amorphous InGaZnO4 of low density (5.53 g/cm³), O atom (bonded to 1 In, 1 Ga and 1 Zn; 3.36 Å from the defect) at an O vacancy holding one H (charge +1; as H on metal; the missing O was bonded to 3 Ga and 1 Zn; nearest metals Ga at 2.1 Å, Zn at 2.2 Å, Ga at 2.4 Å, Ga at 2.5 Å and Ga at 3.1 Å)
functional: LAK on r2SCAN geometries
remark: such values missed their lab check; a learned potential made the glass; the structure isn't a minimum in HSE06
quadrupole coupling C_Q of ¹⁷O: 3.63 MHz